Computed values

crystal	case	functional	remark	result
N vacancy close to the GaN(1-100)/SiO₂ interface	1.7-Å depth into GaN relative to interface 1, bonded to 4 Ga atoms	hybrid DFT (HSE06)	one site in one model; a metastable level; includes a wider rearrangement of the stack; this method missed its lab check	transition level above valence band of GaN (0/-1) 2.98 eV; transition level below conduction band of GaN (0/-1) 0.23 eV; transition level above valence band of amorphous SiO2 (0/-1) 3.88 eV; transition level below conduction band of amorphous SiO2 (0/-1) 3.60 eV
complex of one nitrogen vacancy and 2 hydrogen atoms near the interface of Si₃N₄ on the polar surfaces of GaN	1.4 Å inside the a-Si₃N₄ layer, measured from interface 2 with the N-face (000-1) of GaN	TASK	one site in one model; one charge is only metastable; the passivant doesn't stay bonded at the defect; the same calculation in HSE06 missed its lab check	transition level above valence band of GaN (+3/+2) 3.13 eV; transition level above valence band of GaN (+2/+1) -0.73 eV
H interstitial defect near the Al₂SiO₅–GaN(0001) interface	2.8 Å into amorphous Al₂SiO₅ from interface 2, N face (000-1) of GaN against Al₂SiO₅, bonded to 1 O at charge +1 and to 1 Al at charge -1	TASK	one site in one model; one charge is only metastable; its depth differs with its charge; the same calculation in HSE06 missed its lab check	transition level above valence band of GaN (+1/0) 4.41 eV
Ga_Al near the Al₂O₃/GaN(0001) interface	amorphous Al₂O₃ on GaN(0001) (Ga face), interface no. 1, 4.8 Å from the interface into the Al₂O₃, site with 4 O nearest neighbours	HISS	one site in one model; one charge is only metastable; the glass itself may hold the carrier; the same calculation in HSE06 missed its lab check	transition level above valence band of GaN (0/-1) 4.41 eV